DFT results

AuRbGeSe$_{3}$ (C2/m) by r²SCAN+rVV10 -> Rb 4p orbital occupancy per atom 6.0, DOS-weighted average of E − E$_{VBM}$ over occupied Rb 4p states -10.86 eV, Au 5d orbital occupancy per atom 9.6, DOS-weighted average of E − E$_{VBM}$ over occupied Au 5d states -3.09 eV, Ge 4s orbital occupancy per atom 1.3, DOS-weighted average of E − E$_{VBM}$ over occupied Ge 4s states -9.52 eV
Ag$_{5}$Pd$_{2}$Ba$_{4}$ (P2/m) by r2SCAN -> Ba 5p orbital occupancy per atom 6.0, Ba 5p-band center vs. E$_{F}$ (occupied states) -13.94 eV, Pd 4d orbital occupancy per atom 9.7, Pd 4d-band center vs. E$_{F}$ (occupied states) -2.44 eV, Ag 4d orbital occupancy per atom 9.9, Ag 4d-band center vs. E$_{F}$ (occupied states) -4.74 eV
In$_{2}$Pd$_{5}$Y (I4/mmm) by r2SCAN -> Y 4d orbital occupancy per atom 1.9, Y 4d-band center vs. E$_{F}$ (occupied states) -2.74 eV, Pd 4d orbital occupancy per atom 9.3, Pd 4d-band center vs. E$_{F}$ (occupied states) -2.96 eV, In 5s orbital occupancy per atom 1.0, In 5s-band center vs. E$_{F}$ (occupied states) -6.57 eV
CsTl$_{2}$C$_{2}$O$_{6}$ (P$\bar{1}$) by r2SCAN -> Cs 5p orbital occupancy per atom 6.0, Cs 5p-band center vs. E$_{F}$ (occupied states) -7.08 eV, Tl 6s orbital occupancy per atom 1.5, Tl 6s-band center vs. E$_{F}$ (occupied states) -3.85 eV, Tl 6p orbital occupancy per atom 0.8, Tl 6p-band center vs. E$_{F}$ (occupied states) -4.41 eV
Ti$_{3}$GeC (Pnma) by r2SCAN -> Ti 3d orbital occupancy per atom 2.9, Ti 3d-band center vs. E$_{F}$ (occupied states) -2.00 eV, Ge 4s orbital occupancy per atom 1.4, Ge 4s-band center vs. E$_{F}$ (occupied states) -9.13 eV, Ge 4p orbital occupancy per atom 3.2, Ge 4p-band center vs. E$_{F}$ (occupied states) -3.04 eV
PtIr$_{3}$La$_{2}$Sb$_{4}$ (P$\bar{4}$m2) by r2SCAN -> La 5d orbital occupancy per atom 2.2, La 5d-band center vs. E$_{F}$ (occupied states) -2.62 eV, La 4f orbital occupancy per atom 0.2, La 4f-band center vs. E$_{F}$ (occupied states) -1.82 eV, Ir 5d orbital occupancy per atom 8.2, Ir 5d-band center vs. E$_{F}$ (occupied states) -2.89 eV
RhGaZn$_{3}$O$_{6}$ (R3m) by r2SCAN -> Zn 3d orbital occupancy per atom 9.9, DOS-weighted average of E − E$_{VBM}$ over occupied Zn 3d states -5.67 eV, Ga 4s orbital occupancy per atom 0.5, DOS-weighted average of E − E$_{VBM}$ over occupied Ga 4s states -8.10 eV, Ga 4p orbital occupancy per atom 0.7, DOS-weighted average of E − E$_{VBM}$ over occupied Ga 4p states -6.02 eV
YNiRhGa2 (I-4m2) by r2SCAN -> Y 4d orbital occupancy per atom 1.9, Y 4d-band center vs. E$_{F}$ (occupied states) -2.57 eV, Ni 3d orbital occupancy per atom 8.8, Ni 3d-band center vs. E$_{F}$ (occupied states) -1.93 eV, Rh 4d orbital occupancy per atom 8.4, Rh 4d-band center vs. E$_{F}$ (occupied states) -2.74 eV